First-principles data

Calculations on OsNaCsO4 in I-4, tetragonal with r2SCAN yield an average electron effective mass of 4.43 m_0.

Calculations on CsB3S5 in P1, triclinic (-1.5% strain applied along the [100] axis) with optB88-vdW yield an average electron effective mass of 1.16 m_0.

Calculations on Al2GaP3 in Cc, monoclinic (+1% strain applied along the [100] axis) with EV93 yield an average electron effective mass of 0.40 m_0.

With optB86b-vdW, we obtain for C6H3I3 in P212121 (at 6 GPa) an average electron effective mass of 1.01 m_0.

With r2SCAN, we obtain for 33R-SiC (+2.4% isotropic strain within the (10-10) plane) an average electron effective mass of 0.48 m_0. When unstrained SiC (phase not stated) is measured, the electron mass is 0.6 m_e.

Calculations on chalcopyrite CdSiP2 (+1.5% isotropic strain within the (001) plane) with TASK yield an average electron effective mass of 0.36 m_0.

Calculations on RhLaH6 in R-3m, rhombohedral with HSE06 yield an average electron effective mass of 0.50 m_0.

With r2SCAN, we obtain for ZrHfSr3O7 in I4mm, tetragonal an average electron effective mass of 0.55 m_0.

With r2SCAN, we obtain for ZnHgMg3S5 in R3m, rhombohedral an average electron effective mass of 0.23 m_0.

Calculations on ZnMgHg2Se4 in Aem2, orthorhombic with r2SCAN yield an average electron effective mass of 0.08 m_0.

Calculations on SiTe in Cmc21 with GLLB-SC yield an average electron effective mass of 0.24 m_0.

Calculations on SnCdP2 chalcopyrite (-2% isotropic strain within the (100) plane) with r2SCAN yield an average electron effective mass of 0.08 m_0. When unstrained SnCdP2 (chalcopyrite, I-42d) is measured, the electron mass is 0.036 m_e (300 K).